First-principles data

DFT (PBE) run on CrAs2P2 (space group P21/c) finished: calculated k-mesh bandgap (can be wider than the actual bandgap, values under 0.1 eV given as 0) = 0.00 eV
DFT (PBE) run on Nb3AsP2 (space group Cm), Cm-type order, 50% pairs of dissimilar atoms (remark: doubtful: it includes the strain energy of another functional's geometry) finished: formation enthalpy = -0.90 eV/atom
DFT (PBEsol) run on NiAs-type scandium monotelluride (space group P63/mmc), +1% biaxial strain parallel to (0001) finished: average DOS within approximately ±0.2 eV of the Fermi level = 0.752 states/eV per atom, strain energy = 1.028 meV per atom, average in-plane normal stress (+ tensile, − compressive) = 0.619 GPa
DFT (PBE) run on L10 PtZn, -1.2% biaxial strain parallel to (001) finished: lowest optical phonon frequency at Γ (imaginary shown as negative) = 143.8 1/cm